DFT results

- orthorhombic Ba₂ZnBi₂ (Ibam, No. 72): r²SCAN+rVV10 formation energy per atom -0.9 eV atom⁻¹
- monoclinic Cs₂SmYS₄ (P2/m, No. 10): r²SCAN+rVV10 formation energy per atom -2.2 eV atom⁻¹
- monoclinic MoAs₄ (C2/c, No. 15): DFT (r2SCAN) formation energy per atom -0.1 eV atom⁻¹
- cubic YHfRhIr (F4̄3m, No. 216): DFT (r2SCAN) formation energy per atom -0.9 eV atom⁻¹
- rhombohedral Rb₄Sr₃UO₈ (R3̄m, No. 166): DFT (r2SCAN) formation energy per atom -2.6 eV atom⁻¹
- monoclinic Na₂Rh₂NpS₆ (C2/m, No. 12): DFT (r2SCAN) formation energy per atom -1.2 eV atom⁻¹
- Ba4Ag2In (R-3m): DFT (r2SCAN) formation energy per atom -0.3 eV atom⁻¹
- orthorhombic CaCoSnO₄ (Imma, No. 74): r²SCAN+U formation energy per atom -2.1 eV atom⁻¹
- Ca2AgAu6 (P-3m1): DFT (r2SCAN) formation energy per atom -0.5 eV atom⁻¹
- tetragonal AcRu₂Si₂ (I4/mmm, No. 139): DFT (r2SCAN) formation energy per atom -0.9 eV atom⁻¹
- Cu6TaO8 (I422): DFT (r2SCAN) formation energy per atom -1.2 eV atom⁻¹
- tetragonal HfAs₂ (P4/nmm, No. 129): DFT (r2SCAN) formation energy per atom -0.8 eV atom⁻¹
- tetragonal K₂CoBr₅ (I4mm, No. 107): r²SCAN+U+rVV10 formation energy per atom -1.2 eV atom⁻¹
- monoclinic CaAgIn₃ (P2₁/m, No. 11): DFT (r2SCAN) formation energy per atom -0.3 eV atom⁻¹
- orthorhombic Ag₆SnTe₄ (Fmm2, No. 42): r²SCAN+rVV10 formation energy per atom 0.0 eV atom⁻¹
- monoclinic KCrSnO₄ (Pm, No. 6): r²SCAN+U formation energy per atom -2.1 eV atom⁻¹
- triclinic BiSbCl₆ (P1, No. 1): r²SCAN+rVV10 formation energy per atom -1.1 eV atom⁻¹
- orthorhombic C₃H₅N (Pnma, No. 62): r²SCAN+rVV10 formation energy per atom -0.1 eV atom⁻¹
- tetragonal MgHfRhIn (P4mm, No. 99): DFT (r2SCAN) formation energy per atom -0.5 eV atom⁻¹
- tetragonal Hf₅Ru₄Al (P4/mmm, No. 123): DFT (r2SCAN) formation energy per atom -0.7 eV atom⁻¹
- triclinic KTiCl₃ (P1, No. 1): r²SCAN+U+rVV10 formation energy per atom -2.0 eV atom⁻¹
- monoclinic Y₆CoS₅ (C2/m, No. 12): DFT (r2SCAN) formation energy per atom -1.9 eV atom⁻¹
- V2CrPd9 (P4/mmm): DFT (r2SCAN) formation energy per atom -0.2 eV atom⁻¹
- rhombohedral Sc₂NbFe₉ (R3̄m, No. 166): DFT (r2SCAN) formation energy per atom 0.0 eV atom⁻¹